Computed values

compound; symmetry; system; theory; indium-115 quadrupole coupling constant eQV_zz/h [MHz]; spin density integrated over the atom's Voronoi cell [electrons]
bixbyite In2O3; Ia-3; Al on In's site next to Al on In's site, charge +1, spin 1/2, on the In site with 6 O at a mean 2.18 Å and the In site with 6 O at a mean 2.19 Å, about C1 symmetry, nucleus: In with 6 O at 2.13 to 2.25 Å, 3.88 Å from the atom with the most spin; PBEsol on HSE06 geometries; -90.0; 0.001